DFT results

α-O (C2/m), at 3 GPa | HSE06+D3 | max. atomic spin moment m_s 0.831 μ_B